Ge3Si (P3m1), As substituting for Si (site 1 of 4), 1 in 12 by LDA (remark: doubtful) => total magnetic moment per cell 0.245 μ_B, maximum site-projected spin moment 0.044 μ_B